First-principles data

Compound	Case	Theory	Remark	Result
β-Ga2O3 (space group C2/m) doped with 1.6×10²¹ cm⁻³ Zr (4.17% substitution on the Ga sublattice)	neutral impurity under periodic boundary conditions, site surrounded by 6 O, site-symmetry group m (C_s), cell held at the undoped r2SCAN lattice, without spin-orbit coupling	HSE06 on r2SCAN geometries	not checked against measurements	Fermi level relative to the conduction band minimum in the rigid-band model of the undoped host with the same number of electrons 1.371 eV; N(E_F) of the undoped host with rigid bands filled to the same electron concentration 2.2e+21 per eV per cm³
ZnO (P63mc) with F on 1.39% of the O sites (5.9×10²⁰ cm⁻³)	periodic array of neutral dopants, at the undoped r2SCAN lattice, no spin-orbit coupling	TASK on r2SCAN geometries	not checked against measurements	Fermi level relative to the conduction band minimum in the rigid-band model of the undoped host with the same number of electrons 0.789 eV; N(E_F) of the undoped host with rigid bands filled to the same electron concentration 1.4e+21 per eV per cm³
SiGe (F-43m) with 6.25% of the Si atoms replaced by Bi (1.5×10²¹ cm⁻³)	ordered alloy, neutral dopants in a periodic supercell, undoped r2SCAN lattice parameters, without SOC	DFT-r2SCAN	not checked against measurements; the sampled k-points may miss some valleys	Fermi energy E_F above the conduction-band minimum (CBM) 0.339 eV
Si3Ge (P-4m2) with Te on 2.08% of the Si sites (7.5×10²⁰ cm⁻³)	ordered alloy, periodic array of neutral dopants, site beside 2 Si and 2 Ge, at the undoped r2SCAN lattice, site symmetry mm2, no spin-orbit coupling	HSE06 on r2SCAN geometries	not checked against measurements; another form is close in energy, and other methods may prefer it; the sampled k-points may miss some valleys	Fermi energy above the conduction band edge for jellium doping of the pure host to the same electron density 0.566 eV
Ia-3 In2O3 with 9.5×10²⁰ Sb atoms/cm³ occupying 3.12% of the In positions	dopants: neutral and periodic, site neighbors: 6 O, lattice: undoped r2SCAN, site symmetry: -3, SOC: off	DFT-r2SCAN	not checked against measurements; another form is close in energy, and other methods may prefer it	Fermi energy above the conduction band edge for jellium doping of the pure host to the same electron density 1.702 eV
germanium (space group Fd-3m) substitutionally doped with arsenic to 2.0×10²⁰ atoms/cm³ (0.463 atomic percent)	periodic charge-neutral doping, pristine r2SCAN lattice constants, SOC not included, using the L-valley conduction band edge	TASK on r2SCAN geometries	not checked against measurements	Fermi level relative to the conduction band minimum in the rigid-band model of the undoped host with the same number of electrons 0.199 eV; N(E_F) of the undoped host with rigid bands filled to the same electron concentration 1.6e+21 per eV per cm³
GaN (P63mc) with S on 2.08% of the N sites (9.2×10²⁰ cm⁻³)	periodic array of neutral dopants, at the undoped r2SCAN lattice, no spin-orbit coupling	HSE06 on r2SCAN geometries	not checked against measurements	Fermi energy E_F above the conduction-band minimum (CBM) 1.169 eV
ZnO:Ge (P6₃mc) with [Ge] = 5.9×10²⁰ cm⁻³ (1.39% of Zn sites)	periodically repeated neutral dopants, lattice constants fixed at the undoped r2SCAN values, no SOC	DFT-r2SCAN	not checked against measurements	Fermi energy above the conduction band edge for jellium doping of the pure host to the same electron density 1.222 eV
Hf-doped β-Ga2O3 (C2/m, 2.5% of Ga sites substituted, 9.5×10²⁰ cm⁻³)	uncharged dopants in a regular array, each next to 6 oxygen atoms, r2SCAN lattice as before doping, SOC ignored	TASK on r2SCAN geometries	not checked against measurements	Fermi energy E_F above the conduction-band minimum (CBM) 0.954 eV
SnO2 (P42/mnm) with W on 4.17% of the Sn sites (1.1×10²¹ cm⁻³)	periodic array of neutral dopants, at the undoped r2SCAN lattice, no spin-orbit coupling	HSE06 on r2SCAN geometries	not checked against measurements; dopant states pin the Fermi level, so the carrier count is an estimate	Fermi energy E_F above the conduction-band minimum (CBM) 1.051 eV
silicon (space group Fd-3m) substitutionally doped with tellurium to 3.9×10²⁰ atoms/cm³ (0.781 atomic percent)	periodically repeated neutral dopants, lattice constants fixed at the undoped r2SCAN values, no SOC	HSE06 on r2SCAN geometries	not checked against measurements	Fermi level relative to the conduction band minimum in the rigid-band model of the undoped host with the same number of electrons 0.243 eV; N(E_F) of the undoped host with rigid bands filled to the same electron concentration 5.8e+21 per eV per cm³
InP (F-43m) with 6.25% of the P atoms replaced by Te (1.2×10²¹ cm⁻³)	periodic dopant array, charge state q = 0, cell fixed to the undoped r2SCAN+rVV10 lattice, no SOC	DFT-r2SCAN	not checked against measurements	Fermi level relative to the conduction band minimum in the rigid-band model of the undoped host with the same number of electrons 1.031 eV; N(E_F) of the undoped host with rigid bands filled to the same electron concentration 7.6e+21 per eV per cm³